{"compound": "unsupported 5-cation-layer Hf₀.₅Zr₀.₅O₂ (101) slab cleaved from the tetragonal P42/nmc phase", "system": "indexed on a 3.6 × 3.6 × 5.2 Å cell, Hf and Zr in alternate planes, with 1 × (3 O replaced by 2 N) on each face per 45 Å² cell", "method": "r2SCAN+rVV10", "remark": "not checked against measurements; it may have no barrier to the lower form; only metastable", "avg. O bond length (O CN = 4, lower-E_vac side) [Å]": 2.18, "average QTAIM atomic charge of O coordinated to 4 cations at the surface with the lower vacuum level [e]": -1.34}